Relaxed structures from a DFT study of Nb on Ge's site in Ge4SeS3 (P-1)

They can include metastable forms and reference structures, such as a clean host or a free molecule. Learned potentials proposed many of the starting structures, and made any amorphous part.

A periodic cell (Ge31NbS24Se8, charge +3), relaxed in r2SCAN+rVV10 with forces of up to 0.14 eV/Å left:
64
Lattice="2.3529 -11.3034 -0.0003 -11.5463 -0.0593 -0.0006 -3.515 2.8268 -10.6645" pbc="T T T"
Ge -1.188 -7.2 -9.724
Ge -5.828 1.04 -9.529
S -3.58 -7.747 -9.369
Ge -6.839 -7.287 -9.368
Ge -4.73 -4.671 -9.371
Ge -10.328 -4.587 -9.367
Ge -13.749 -1.895 -9.433
Ge -8.102 -1.803 -9.446
Ge -11.424 0.929 -9.38
S -9.114 -7.872 -9.202
S -4.631 -2.327 -9.168
S -12.746 -4.945 -9.103
S -10.461 -2.195 -9.076
S -13.828 0.545 -9.135
S -8.161 0.629 -9.125
S -7.049 -4.955 -8.981
Se -0.61 -7.805 -7.239
S -5.188 0.622 -7.187
S -4.046 -5.062 -7.135
Se -6.336 -7.822 -6.999
S -9.88 -5.028 -7.003
S -10.961 0.607 -7.004
Ge -3.849 -7.432 -6.884
Se -7.575 -2.123 -6.934
Se -1.803 -2.141 -6.908
Ge -9.679 -7.426 -6.808
Ge -5.065 -1.772 -6.771
Ge -2.828 1.009 -6.83
Ge -1.669 -4.669 -6.726
Ge -10.836 -1.794 -6.692
Ge -8.583 0.933 -6.74
Ge -7.542 -4.627 -6.55
Ge -11.111 -3.877 -3.984
Ge -8.9 -1.127 -3.982
Ge -3.926 -9.58 -3.893
Ge -7.632 -6.862 -3.905
Ge -1.802 -6.871 -3.948
Ge -5.275 -3.943 -3.939
Ge -3.091 -1.132 -3.886
Ge -9.941 -9.537 -3.782
Se -10.893 -6.413 -3.795
Se -6.365 -0.795 -3.751
Se -5.105 -6.48 -3.741
S -8.745 -3.524 -3.689
S -2.911 -3.53 -3.575
Se -12.186 -0.732 -3.58
S -1.564 -9.27 -3.445
S -7.55 -9.234 -3.432
S -8.082 -6.357 -1.574
S -2.171 -6.442 -1.558
S -5.84 -3.587 -1.595
S 0.003 -3.523 -1.564
S -4.111 -9.237 -1.477
S -9.252 -0.758 -1.547
S -3.703 -0.564 -1.46
S 0.857 -8.978 -1.41
Ge -4.534 -6.819 -1.261
Ge -10.454 -6.597 -1.269
Ge -8.215 -3.957 -1.32
Ge -6.089 -1.227 -1.253
Ge -2.327 -3.977 -1.225
Ge -6.891 -9.731 -1.105
Ge -11.586 -1.209 -1.095
Nb -1.476 -9.582 -0.974

A periodic cell (Ge31NbS24Se8, charge +1, atomic moments summing to 1.4 μB), relaxed in r2SCAN+rVV10 with forces of up to 0.18 eV/Å left:
64
Lattice="2.3529 -11.3034 -0.0003 -11.5463 -0.0593 -0.0006 -3.515 2.8268 -10.6645" pbc="T T T"
Ge -12.577 -7.431 -9.535
Ge -6.872 -7.258 -9.47
Ge -5.743 0.977 -9.487
Ge -4.7 -4.66 -9.352
Ge -10.303 -4.621 -9.351
Ge -13.734 -1.902 -9.425
Ge -8.059 -1.794 -9.436
Ge -11.412 0.973 -9.387
S -9.162 -7.864 -9.156
S -3.453 -7.836 -9.248
S -12.687 -5.046 -9.063
S -4.606 -2.298 -9.139
S -10.425 -2.21 -9.067
S -13.813 0.538 -9.117
S -8.115 0.632 -9.095
S -7.039 -4.92 -8.97
Se -6.336 -7.786 -7.062
S -4.021 -5.063 -7.111
S -5.152 0.62 -7.118
Se -0.553 -7.837 -7.015
S -9.837 -5.048 -6.985
S -10.934 0.613 -7.012
Se -1.755 -2.167 -6.908
Se -7.547 -2.099 -6.92
Ge -9.601 -7.464 -6.752
Ge -3.849 -7.438 -6.807
Ge -2.772 0.95 -6.776
Ge -1.629 -4.693 -6.708
Ge -10.788 -1.793 -6.691
Ge -5.029 -1.77 -6.736
Ge -8.557 0.982 -6.729
Ge -7.493 -4.614 -6.569
Ge -9.993 -9.538 -3.883
Ge -4.028 -9.53 -3.874
Ge -7.739 -6.76 -3.933
Ge -11.12 -3.909 -3.949
Ge -5.301 -3.851 -3.942
Ge -8.871 -1.094 -3.932
Ge -1.88 -6.944 -3.835
Se -5.207 -6.38 -3.792
Ge -3.083 -1.118 -3.831
Se -10.956 -6.448 -3.718
S -8.735 -3.512 -3.667
Se -12.139 -0.769 -3.69
Se -6.354 -0.735 -3.686
S -7.606 -9.158 -3.65
S -2.917 -3.541 -3.595
S -1.724 -9.272 -3.172
S -4.709 -9.13 -1.58
S -8.066 -6.326 -1.57
S -5.815 -3.546 -1.582
S -0.004 -3.528 -1.571
S -9.253 -0.692 -1.566
S 1.199 -9.094 -1.48
S -2.326 -6.405 -1.507
S -3.493 -0.771 -1.412
Ge -7.068 -9.571 -1.287
Ge -4.762 -6.716 -1.299
Ge -8.202 -3.912 -1.308
Ge -10.437 -6.748 -1.222
Ge -2.382 -3.958 -1.243
Ge -11.602 -1.171 -1.208
Ge -5.884 -1.15 -1.185
Nb -1.116 -9.66 -0.739

A periodic cell (Ge31NbS24Se8, charge +3), relaxed in r2SCAN+rVV10 with forces of up to 0.15 eV/Å left:
64
Lattice="2.3529 -11.3034 -0.0003 -11.5463 -0.0593 -0.0006 -3.515 2.8268 -10.6645" pbc="T T T"
Ge -1.182 -7.18 -9.754
Ge -5.869 1.091 -9.646
Ge -8.106 -1.77 -9.459
S -3.582 -7.714 -9.4
Ge -6.838 -7.258 -9.364
Ge -10.327 -4.56 -9.376
Ge -13.707 -1.896 -9.421
Ge -11.386 0.945 -9.384
Ge -4.72 -4.666 -9.346
S -9.106 -7.85 -9.205
S -4.604 -2.33 -9.186
S -13.79 0.552 -9.152
S -12.741 -4.926 -9.108
S -10.466 -2.166 -9.083
S -8.171 0.666 -9.138
S -7.034 -4.93 -8.967
Se -0.6 -7.784 -7.265
S -5.178 0.636 -7.311
S -4.019 -5.06 -7.127
Se -6.32 -7.796 -7.003
S -9.876 -5 -7.012
Se -7.575 -2.086 -6.952
S -10.941 0.631 -7.003
Ge -3.824 -7.439 -6.902
Se -1.792 -2.125 -6.893
Ge -2.835 1.027 -6.865
Ge -9.677 -7.404 -6.806
Ge -5.062 -1.729 -6.806
Ge -1.634 -4.655 -6.719
Ge -10.818 -1.77 -6.693
Ge -8.558 0.963 -6.738
Ge -7.538 -4.586 -6.53
Ge -11.118 -3.859 -3.997
Ge -8.9 -1.095 -3.996
Ge -3.924 -9.57 -3.926
Ge -1.789 -6.884 -3.949
Ge -7.617 -6.842 -3.898
Ge -5.236 -3.929 -3.929
Ge -9.928 -9.517 -3.768
Se -10.877 -6.397 -3.814
Ge -3.091 -1.114 -3.831
Se -6.362 -0.778 -3.792
Se -5.086 -6.464 -3.724
S -8.749 -3.496 -3.709
S -1.554 -9.272 -3.474
S -2.888 -3.52 -3.501
Se -12.18 -0.711 -3.549
S -7.532 -9.211 -3.437
S -8.065 -6.314 -1.577
S -5.831 -3.551 -1.603
S 0.029 -3.516 -1.56
S -9.225 -0.741 -1.558
S -4.176 -9.261 -1.506
S -2.113 -6.59 -1.529
S 0.886 -8.95 -1.404
S -3.718 -0.497 -1.438
Ge -4.512 -6.846 -1.261
Ge -10.439 -6.561 -1.287
Ge -8.202 -3.914 -1.339
Ge -6.087 -1.185 -1.287
Ge -2.273 -4.006 -1.16
Ge -6.867 -9.715 -1.096
Ge -11.552 -1.2 -1.072
Nb -1.467 -9.469 -0.952

A periodic cell (Ge31NbS24Se8, charge +1, atomic moments summing to 1.4 μB), relaxed in r2SCAN+rVV10 with forces of up to 0.16 eV/Å left:
64
Lattice="2.3529 -11.3034 -0.0003 -11.5463 -0.0593 -0.0006 -3.515 2.8268 -10.6645" pbc="T T T"
Ge -12.689 -7.278 -9.767
Ge -5.747 0.998 -9.526
S -3.529 -7.789 -9.363
Ge -6.808 -7.27 -9.358
Ge -10.332 -4.59 -9.37
Ge -4.698 -4.593 -9.413
Ge -8.063 -1.793 -9.445
Ge -2.228 -1.785 -9.447
Ge -11.388 0.95 -9.388
S -9.082 -7.861 -9.183
S -12.738 -4.944 -9.106
S -10.432 -2.186 -9.084
S -4.65 -2.216 -9.146
S -13.806 0.589 -9.138
S -8.107 0.632 -9.113
S -7.037 -4.928 -8.958
Se -0.601 -7.772 -7.191
S -4.038 -5.013 -7.137
S -5.155 0.68 -7.137
Se -6.316 -7.802 -6.986
S -9.875 -5.005 -6.997
S -10.917 0.634 -7.007
Ge -3.821 -7.394 -6.905
Se -7.557 -2.102 -6.934
Se -1.777 -2.107 -6.931
Ge -9.689 -7.41 -6.779
Ge -5.029 -1.722 -6.76
Ge -2.78 1.045 -6.809
Ge -1.661 -4.639 -6.728
Ge -10.808 -1.774 -6.703
Ge -8.533 0.951 -6.734
Ge -7.524 -4.611 -6.556
Ge -11.133 -3.876 -3.99
Ge -5.335 -3.915 -3.968
Ge -8.863 -1.095 -3.97
Ge -3.896 -9.548 -3.912
Ge -7.682 -6.861 -3.877
Ge -1.859 -6.852 -3.941
Ge -3.131 -1.066 -3.913
Ge -9.884 -9.53 -3.773
Se -10.941 -6.402 -3.754
Se -6.334 -0.777 -3.759
Se -5.174 -6.45 -3.749
S -8.753 -3.516 -3.694
S -2.963 -3.492 -3.675
Se -12.154 -0.739 -3.689
S -7.479 -9.212 -3.452
S -1.583 -9.2 -3.368
S -8.12 -6.331 -1.556
S -2.295 -6.276 -1.605
S -5.837 -3.597 -1.614
S -0.038 -3.49 -1.607
S -9.213 -0.764 -1.562
S -4.218 -9.197 -1.506
S -3.561 -0.763 -1.517
S 1.034 -9.084 -1.41
Ge -4.62 -6.766 -1.268
Ge -8.225 -3.926 -1.331
Ge -2.435 -3.86 -1.332
Ge -5.895 -1.197 -1.265
Ge 1.047 -6.657 -1.231
Ge -11.602 -1.156 -1.229
Ge -6.798 -9.715 -1.1
Nb -1.418 -9.672 -0.821

A periodic cell (Ge71NbS54Se18, charge +3), relaxed in r2SCAN+rVV10:
144
Lattice="6.8548 8.5378 -10.6638 6.9353 8.5062 10.6651 10.3842 -8.4173 -10.6642" pbc="T T T"
Ge 14.562 1.18 -17.372
Ge 16.584 1.79 -14.575
Ge 13.119 4.677 -14.61
Ge 18.875 4.818 -14.641
Ge 14.454 -0.938 -14.487
S 21.242 5.163 -14.352
Se 13.298 2.136 -14.324
S 15.496 5.078 -14.336
S 12.615 5.037 -12.25
S 18.393 5.129 -12.268
S 11.485 -3.495 -12.198
S 10.325 2.228 -12.202
S 16.183 2.303 -12.215
S 14.357 -0.618 -12.058
Ge 10.217 4.653 -11.982
Ge 16.022 4.747 -11.973
Ge 13.859 1.817 -11.853
Ge 12.529 7.451 -11.941
Ge 18.313 7.541 -11.914
Ge 11.46 -1.164 -11.746
Ge 9.335 -1.599 -9.49
Ge 10.491 -7.36 -9.399
Ge 12.869 -4.584 -9.353
Ge 17.261 1.172 -9.355
Ge 8.145 3.992 -9.388
Ge 13.884 4.035 -9.396
Ge 19.713 4.033 -9.417
Ge 16.222 6.832 -9.368
Ge 15.124 -1.492 -9.314
Ge 11.634 1.186 -9.327
Ge 10.467 6.776 -9.33
Ge 22.015 6.859 -9.338
S 10.475 -4.932 -9.068
S 12.852 -2.089 -9.14
S 9.243 0.773 -9.058
S 17.305 3.534 -9.12
S 19.62 6.443 -9.064
S 10.34 9.2 -9.064
S 16.135 9.252 -9.095
S 21.897 9.28 -9.067
S 11.52 3.593 -9.048
S 8.078 6.398 -9.049
S 13.834 6.443 -9.048
S 14.938 0.842 -8.927
S 7.591 -4.948 -7.011
Se 9.863 -2.082 -7.035
S 6.352 0.713 -7.039
S 5.215 6.361 -6.962
S 10.984 6.385 -6.959
S 16.776 6.388 -7.011
S 12.109 0.742 -6.95
Se 8.617 3.583 -6.891
Se 14.371 3.67 -6.892
Se 7.444 9.224 -6.894
Se 13.204 9.295 -6.936
Se 18.982 9.289 -6.908
Ge 6.48 -1.69 -6.796
Ge 9.965 -4.607 -6.717
Ge 12.332 -1.655 -6.71
Ge 8.721 1.052 -6.679
Ge 5.36 3.96 -6.7
Ge 11.124 3.985 -6.676
Ge 16.894 3.993 -6.708
Ge 7.593 6.697 -6.692
Ge 13.354 6.764 -6.672
Ge 19.147 6.758 -6.699
Ge 9.959 9.593 -6.696
Ge 15.712 9.723 -6.745
Ge 14.44 1.165 -6.513
Ge 8.466 -1.05 -3.977
Ge 5.03 1.842 -3.973
Ge 10.813 1.901 -3.962
Ge 16.574 1.92 -3.957
Ge 14.268 13.205 -3.979
Ge 14.226 -0.973 -3.944
Ge 7.281 4.64 -3.904
Ge 13.058 4.668 -3.942
Ge 18.811 4.68 -3.95
Ge 15.548 7.55 -3.909
Ge 17.725 10.245 -3.864
Ge 11.872 10.315 -3.914
Se 5.206 -0.695 -3.777
Se 10.966 -0.631 -3.754
Se 16.732 -0.601 -3.771
Ge 9.562 7.587 -3.821
S 13.183 2.262 -3.66
S 18.944 2.272 -3.676
Se 4.02 4.947 -3.718
Se 15.584 5.027 -3.697
Se 8.662 10.699 -3.717
Se 14.389 10.681 -3.731
S 16.646 13.541 -3.689
S 7.394 2.262 -3.616
Se 9.721 5.082 -3.571
S 11.928 7.924 -3.539
S 17.922 7.856 -3.461
S 6.436 7.8 -3.392
S 2.277 -0.692 -1.628
S 8.053 -0.637 -1.608
S 13.829 -0.578 -1.582
S 4.501 2.115 -1.596
S 10.345 2.178 -1.572
S 16.09 2.202 -1.582
S 12.683 5.051 -1.557
S 14.961 7.895 -1.567
S 11.465 10.779 -1.559
S 13.77 13.536 -1.615
S 6.679 5.116 -1.474
S 8.911 8.001 -1.407
Ge 2.115 1.697 -1.321
Ge 7.965 1.762 -1.263
Ge 13.707 1.827 -1.288
Ge 11.386 13.203 -1.32
Ge 13.696 15.941 -1.284
Ge 4.268 4.471 -1.231
Ge 16.02 4.588 -1.205
Ge 12.593 7.464 -1.215
Ge 14.882 10.324 -1.241
Ge 9.096 10.472 -1.209
Ge 10.349 4.56 -1.096
Nb 6.579 7.375 -0.925
Ge 10.393 6.96 0.96
Ge 5.852 1.08 1.236
Ge 8.125 3.925 1.191
Ge 11.681 1.109 1.259
Ge 14.033 3.933 1.29
S 7.967 6.437 1.324
Ge 12.807 9.68 1.267
S 11.633 3.535 1.546
S 13.938 6.388 1.515
S 10.393 9.312 1.529
S 5.776 3.519 1.559
S 12.699 12.085 1.602
S 8.699 3.594 3.532
Se 10.928 6.436 3.483
S 7.558 9.156 3.546
S 2.987 3.47 3.662
Se 5.251 6.37 3.696
Se 9.786 12.057 3.734
Ge 7.738 6.77 3.785
Ge 5.361 3.801 3.939
Ge 11.072 3.943 3.875
Ge 9.947 9.527 3.911
Ge 9.636 7.399 6.672

A periodic cell (Ge71NbS54Se18, charge +1, atomic moments summing to 1.4 μB), relaxed in r2SCAN+rVV10:
144
Lattice="6.8548 8.5378 -10.6638 6.9353 8.5062 10.6651 10.3842 -8.4173 -10.6642" pbc="T T T"
Ge 14.564 1.16 -17.38
Ge 13.115 4.717 -14.629
Ge 18.843 4.758 -14.621
Ge 14.37 -0.939 -14.53
Ge 16.543 1.67 -14.498
Se 13.24 2.197 -14.409
S 21.223 5.14 -14.354
S 15.494 5.016 -14.285
S 10.32 2.226 -12.257
S 12.605 5.046 -12.263
S 11.463 -3.421 -12.248
S 13.696 -0.58 -12.224
S 16.083 2.17 -12.161
S 18.389 5.071 -12.246
Ge 11.315 -0.996 -11.97
Ge 10.215 4.65 -11.985
Ge 13.662 1.825 -11.921
Ge 16.019 4.641 -11.915
Ge 12.533 7.456 -11.93
Ge 18.318 7.492 -11.902
Ge 15.062 -1.499 -9.478
Ge 10.489 -7.359 -9.401
Ge 12.831 -4.548 -9.388
Ge 9.307 -1.683 -9.439
Ge 11.603 1.15 -9.356
Ge 17.256 1.107 -9.361
Ge 8.148 3.966 -9.395
Ge 13.879 4.013 -9.42
Ge 19.745 3.981 -9.434
Ge 16.212 6.81 -9.397
Ge 22.033 6.837 -9.355
Ge 10.458 6.773 -9.349
S 12.768 -2.079 -9.152
S 17.333 3.465 -9.15
S 10.442 -4.935 -9.074
S 9.227 0.73 -9.06
S 11.511 3.568 -9.071
S 8.076 6.376 -9.06
S 13.829 6.428 -9.067
S 19.644 6.405 -9.09
S 10.329 9.193 -9.075
S 16.129 9.22 -9.092
S 21.898 9.26 -9.083
S 14.918 0.845 -8.982
S 16.783 6.335 -7.05
S 7.575 -4.966 -7.014
Se 9.833 -2.096 -6.957
S 6.366 0.695 -7.014
S 12.111 0.727 -6.983
S 5.215 6.341 -6.981
S 10.978 6.374 -6.986
Se 8.612 3.573 -6.903
Se 14.372 3.645 -6.92
Se 7.435 9.214 -6.896
Se 13.198 9.276 -6.947
Se 18.989 9.255 -6.94
Ge 9.951 -4.625 -6.707
Ge 6.504 -1.715 -6.738
Ge 12.329 -1.68 -6.741
Ge 8.739 1.041 -6.684
Ge 5.363 3.939 -6.696
Ge 16.898 3.947 -6.74
Ge 11.119 3.971 -6.699
Ge 7.593 6.686 -6.695
Ge 13.348 6.747 -6.691
Ge 19.147 6.724 -6.728
Ge 9.947 9.612 -6.705
Ge 15.702 9.68 -6.733
Ge 14.448 1.137 -6.582
Ge 8.488 -1.115 -3.957
Ge 14.213 -0.994 -3.952
Ge 5.043 1.857 -3.953
Ge 10.809 1.867 -3.961
Ge 16.582 1.928 -3.959
Ge 13.046 4.655 -3.961
Ge 15.423 7.567 -3.983
Ge 11.881 10.311 -3.96
Ge 17.66 10.322 -3.96
Ge 14.273 13.22 -3.993
Ge 18.827 4.681 -3.938
Ge 9.605 7.567 -3.879
Se 5.201 -0.676 -3.757
Se 16.727 -0.604 -3.783
Ge 7.255 4.665 -3.819
Se 14.4 10.691 -3.769
Se 10.977 -0.668 -3.732
S 13.182 2.247 -3.671
S 18.954 2.272 -3.672
Se 4.02 4.957 -3.681
Se 9.757 5.035 -3.687
Se 15.557 5.04 -3.748
S 11.991 7.91 -3.653
S 17.794 7.916 -3.673
Se 8.632 10.644 -3.703
S 16.645 13.563 -3.685
S 7.404 2.237 -3.626
S 6.299 7.759 -3.198
S 2.281 -0.668 -1.616
S 8.061 -0.661 -1.598
S 13.836 -0.592 -1.589
S 4.534 2.136 -1.582
S 10.335 2.184 -1.591
S 16.094 2.228 -1.597
S 12.656 5.06 -1.592
S 14.935 7.894 -1.614
S 11.522 10.748 -1.592
S 13.772 13.544 -1.628
S 9.22 7.91 -1.483
S 6.849 4.996 -1.414
Ge 2.147 1.743 -1.318
Ge 7.954 1.756 -1.291
Ge 13.711 1.827 -1.306
Ge 16.027 4.646 -1.258
Ge 12.557 7.488 -1.306
Ge 14.874 10.312 -1.276
Ge 11.39 13.161 -1.335
Ge 13.696 15.953 -1.295
Ge 4.466 4.535 -1.191
Ge 10.297 4.598 -1.23
Ge 9.162 10.313 -1.223
Nb 6.897 7.398 -0.748
Ge 10.549 6.846 1.119
Ge 5.845 1.072 1.225
Ge 11.662 1.109 1.242
Ge 8.157 3.866 1.18
Ge 13.995 3.944 1.295
Ge 12.838 9.642 1.291
S 8.101 6.376 1.369
S 5.79 3.5 1.56
S 11.605 3.529 1.566
S 13.878 6.377 1.567
S 10.443 9.234 1.558
S 12.703 12.053 1.599
S 7.554 9.116 3.541
S 2.966 3.486 3.642
S 8.706 3.541 3.56
Se 5.212 6.377 3.588
Se 10.932 6.403 3.636
Se 9.787 12.032 3.728
Ge 7.697 6.736 3.802
Ge 5.335 3.834 3.924
Ge 11.075 3.881 3.911
Ge 9.951 9.507 3.916
Ge 9.636 7.428 6.689

A periodic cell (Ge71NbS54Se18, charge -1, atomic moments summing to 1.3 μB), relaxed in r2SCAN+rVV10:
144
Lattice="6.8548 8.5378 -10.6638 6.9353 8.5062 10.6651 10.3842 -8.4173 -10.6642" pbc="T T T"
Ge 14.569 1.163 -17.356
Ge 18.831 4.734 -14.602
Ge 13.067 4.758 -14.644
Ge 14.42 -0.886 -14.459
Ge 16.507 1.694 -14.445
Se 13.201 2.237 -14.418
S 15.438 5.117 -14.335
S 21.21 5.145 -14.339
S 16.672 -0.581 -13.69
S 10.298 2.245 -12.262
S 12.579 5.064 -12.271
S 11.464 -3.396 -12.235
S 13.65 -0.52 -12.204
S 15.986 2.359 -12.19
S 18.34 5.104 -12.247
Ge 11.301 -0.958 -11.954
Ge 10.192 4.664 -11.981
Ge 15.924 4.755 -11.96
Ge 13.606 1.905 -11.918
Ge 12.517 7.481 -11.924
Ge 18.293 7.513 -11.911
Ge 15.302 -1.379 -9.576
Ge 17.201 0.908 -9.534
Ge 10.491 -7.329 -9.381
Ge 12.808 -4.447 -9.386
Ge 9.341 -1.689 -9.4
Ge 8.135 3.975 -9.392
Ge 13.896 4.018 -9.398
Ge 19.622 4.021 -9.439
Ge 11.622 1.146 -9.344
Ge 10.455 6.792 -9.339
Ge 16.249 6.789 -9.338
Ge 22.004 6.846 -9.337
S 10.416 -4.917 -9.055
S 12.722 -2.066 -9.129
S 9.237 0.732 -9.058
S 14.859 0.905 -9.057
S 11.517 3.575 -9.072
S 17.289 3.572 -9.133
S 8.067 6.391 -9.054
S 13.846 6.436 -9.05
S 19.618 6.456 -9.062
S 10.34 9.208 -9.06
S 16.142 9.219 -9.059
S 21.902 9.271 -9.068
S 7.565 -4.963 -6.987
S 6.38 0.693 -6.996
S 12.114 0.726 -6.984
S 5.209 6.345 -6.972
S 10.975 6.38 -6.984
S 16.768 6.379 -6.986
Se 9.809 -2.077 -6.917
Se 8.609 3.588 -6.906
Se 14.378 3.648 -6.911
Se 7.434 9.229 -6.883
Se 13.203 9.276 -6.925
Se 18.986 9.28 -6.912
Ge 12.336 -1.702 -6.788
Ge 16.925 3.953 -6.791
Ge 9.942 -4.607 -6.687
Ge 6.538 -1.713 -6.704
Ge 8.753 1.055 -6.69
Ge 14.465 1.127 -6.658
Ge 5.332 3.937 -6.689
Ge 11.122 3.974 -6.705
Ge 7.588 6.694 -6.686
Ge 13.348 6.747 -6.683
Ge 19.138 6.746 -6.692
Ge 9.95 9.639 -6.692
Ge 15.718 9.641 -6.699
Ge 8.449 -1.021 -3.964
Ge 14.201 -0.989 -3.957
Ge 10.806 1.886 -3.954
Ge 16.582 1.947 -3.961
Ge 15.405 7.575 -3.969
Ge 17.633 10.34 -3.966
Ge 14.236 13.234 -3.972
Ge 5.027 1.87 -3.937
Ge 13.049 4.667 -3.946
Ge 18.861 4.71 -3.923
Ge 11.858 10.33 -3.922
Se 16.723 -0.595 -3.775
Ge 7.24 4.669 -3.825
Ge 9.592 7.574 -3.83
Se 5.186 -0.669 -3.75
Se 10.965 -0.642 -3.735
S 13.181 2.259 -3.659
S 18.953 2.291 -3.664
Se 9.762 5.035 -3.694
Se 15.561 5.045 -3.731
S 17.77 7.939 -3.666
Se 14.383 10.708 -3.749
S 16.611 13.583 -3.677
S 7.394 2.238 -3.648
Se 4.048 4.995 -3.633
S 11.987 7.928 -3.645
Se 8.613 10.634 -3.629
S 2.261 -0.66 -1.595
S 8.037 -0.63 -1.599
S 13.82 -0.585 -1.588
S 4.528 2.111 -1.574
S 10.32 2.202 -1.589
S 16.095 2.234 -1.59
S 12.645 5.07 -1.582
S 14.925 7.902 -1.602
S 11.526 10.756 -1.562
S 13.755 13.555 -1.605
S 6.904 4.878 -1.433
S 9.303 7.858 -1.432
Ge 2.154 1.761 -1.305
Ge 7.926 1.794 -1.298
Ge 13.712 1.834 -1.302
Ge 12.538 7.501 -1.297
Ge 14.855 10.315 -1.262
Ge 11.367 13.154 -1.312
Ge 13.678 15.963 -1.284
Ge 10.275 4.618 -1.241
Ge 16.033 4.657 -1.245
Ge 4.548 4.548 -1.132
Ge 9.143 10.229 -1.127
Nb 7.027 7.232 -0.565
Ge 5.864 1.079 1.249
Ge 10.621 6.777 1.205
Ge 11.662 1.122 1.265
Ge 8.246 3.8 1.26
Ge 14.001 3.954 1.322
Ge 12.844 9.631 1.304
S 8.217 6.267 1.485
S 5.839 3.495 1.571
S 11.607 3.546 1.606
S 13.896 6.376 1.603
S 10.465 9.197 1.568
S 12.698 12.05 1.608
S 7.523 9.093 3.439
Se 5.238 6.411 3.526
S 2.969 3.508 3.645
S 8.737 3.507 3.637
Se 10.963 6.391 3.713
Se 9.757 12.032 3.721
Ge 5.332 3.882 3.912
Ge 7.698 6.756 3.884
Ge 9.88 9.506 3.894
Ge 11.11 3.866 3.963
Ge 9.612 7.451 6.706

A periodic cell (Ge71NbS54Se18, charge -3), relaxed in r2SCAN+rVV10:
144
Lattice="6.8548 8.5378 -10.6638 6.9353 8.5062 10.6651 10.3842 -8.4173 -10.6642" pbc="T T T"
Ge 14.56 1.173 -17.328
Ge 18.807 4.744 -14.602
Ge 13.035 4.78 -14.65
Ge 14.432 -0.882 -14.458
Ge 16.5 1.677 -14.445
Se 13.178 2.256 -14.417
Se 14.404 -3.415 -14.273
Se 18.977 2.23 -14.266
S 15.4 5.156 -14.344
S 21.188 5.157 -14.344
S 16.693 -0.598 -13.663
S 10.274 2.269 -12.273
S 12.547 5.086 -12.28
S 18.31 5.134 -12.252
S 11.432 -3.377 -12.248
S 13.596 -0.503 -12.234
S 15.964 2.4 -12.216
Ge 11.26 -0.931 -11.978
Ge 10.164 4.685 -11.994
Ge 15.886 4.777 -11.973
Ge 13.594 1.914 -11.918
Ge 12.488 7.506 -11.935
Ge 18.26 7.539 -11.916
Ge 15.437 -1.32 -9.752
Ge 17.187 0.754 -9.706
Ge 10.481 -7.33 -9.36
Ge 12.759 -4.412 -9.377
Ge 9.374 -1.719 -9.361
Ge 8.125 3.974 -9.4
Ge 13.93 3.992 -9.384
Ge 19.558 4.069 -9.432
Ge 11.656 1.117 -9.332
Ge 10.458 6.798 -9.344
Ge 16.291 6.76 -9.304
Ge 21.998 6.852 -9.314
S 12.596 -2.076 -9.122
S 9.26 0.713 -9.061
S 14.861 0.908 -9.086
S 11.536 3.553 -9.075
S 17.252 3.712 -9.13
S 13.875 6.413 -9.054
S 10.338 9.206 -9.059
S 10.369 -4.933 -9.036
S 8.07 6.39 -9.043
S 19.618 6.504 -9.037
S 16.146 9.205 -9.047
S 21.897 9.271 -9.045
S 7.539 -4.959 -6.966
S 6.385 0.686 -7.004
S 12.129 0.711 -6.979
S 5.22 6.335 -6.954
S 10.989 6.367 -6.997
Se 9.782 -2.075 -6.868
Se 8.615 3.577 -6.921
Se 14.383 3.634 -6.9
Se 20.128 3.625 -6.947
S 16.758 6.42 -6.938
Se 7.439 9.223 -6.863
Se 13.206 9.268 -6.929
Se 18.98 9.305 -6.893
Ge 12.33 -1.728 -6.803
Ge 16.936 3.976 -6.809
Ge 9.917 -4.605 -6.665
Ge 6.538 -1.717 -6.699
Ge 8.762 1.041 -6.705
Ge 14.512 1.088 -6.706
Ge 5.325 3.92 -6.693
Ge 11.135 3.959 -6.721
Ge 7.605 6.68 -6.667
Ge 13.366 6.734 -6.7
Ge 19.131 6.772 -6.665
Ge 15.722 9.635 -6.699
Ge 9.957 9.652 -6.689
Ge 8.403 -0.979 -3.954
Ge 14.177 -0.978 -3.972
Ge 16.549 1.963 -3.966
Ge 15.351 7.605 -3.961
Ge 17.609 10.368 -3.977
Ge 14.203 13.255 -3.99
Ge 4.985 1.888 -3.933
Ge 10.764 1.916 -3.947
Ge 13.009 4.692 -3.944
Ge 18.84 4.723 -3.935
Ge 11.834 10.346 -3.93
Se 5.15 -0.654 -3.761
Se 16.696 -0.581 -3.773
Ge 7.187 4.675 -3.844
Ge 9.573 7.614 -3.848
Se 14.361 10.722 -3.762
Se 10.926 -0.611 -3.732
S 7.352 2.256 -3.658
S 13.139 2.284 -3.651
S 18.923 2.304 -3.664
Se 9.717 5.062 -3.716
Se 15.519 5.067 -3.728
S 11.965 7.949 -3.658
S 17.722 7.966 -3.682
S 16.577 13.608 -3.691
S 2.224 -0.647 -1.601
S 8.002 -0.596 -1.594
S 13.788 -0.563 -1.593
S 4.492 2.117 -1.569
S 10.274 2.228 -1.584
S 16.058 2.255 -1.589
S 12.61 5.101 -1.58
S 14.889 7.921 -1.595
S 11.519 10.775 -1.566
S 13.732 13.579 -1.61
S 6.909 4.83 -1.431
S 9.348 7.86 -1.431
Ge 2.126 1.773 -1.3
Ge 7.881 1.848 -1.272
Ge 13.676 1.851 -1.296
Ge 10.226 4.653 -1.26
Ge 12.477 7.522 -1.272
Ge 14.828 10.33 -1.271
Ge 11.346 13.163 -1.313
Ge 13.644 15.983 -1.277
Ge 16.004 4.68 -1.247
Ge 4.55 4.581 -1.088
Ge 9.12 10.219 -1.076
Nb 7.079 7.189 -0.621
Ge 5.878 1.087 1.249
Ge 10.641 6.751 1.197
Ge 11.648 1.126 1.28
Ge 8.276 3.778 1.255
Ge 13.994 3.959 1.338
Ge 12.837 9.619 1.302
S 8.247 6.239 1.353
S 10.474 9.187 1.548
S 5.847 3.482 1.561
S 11.591 3.557 1.607
S 13.906 6.368 1.616
S 12.693 12.051 1.6
Se 5.242 6.42 3.449
S 7.519 9.067 3.362
S 2.953 3.519 3.644
S 8.725 3.502 3.635
Se 10.958 6.407 3.706
Ge 7.697 6.74 3.794
Ge 5.325 3.928 3.892
Ge 9.833 9.496 3.865
Ge 11.089 3.88 3.962
Ge 9.569 7.474 6.683
